Computed values

According to HSE, an ordered PbS0.8Te0.2(010) slab [Immm] (12.1 Å thick film) has a calculated band-gap energy of 1.65 eV.
According to GGA-PBEsol, RuCu4Au4 [I4/mmm] has a calculated band-gap energy of 0.00 eV.
At the GGA-PBEsol level, an Ag3Cu7(110) slab [P4mm] (3.9 Å thick film) shows a calculated band-gap energy of 0.00 eV.
According to GGA-PBEsol, a (100) film of MgNi2Si2 (about 11 Å thick (on the ordered crystal's own axes), with In for the outermost Mg) has a calculated band-gap energy of 0.00 eV.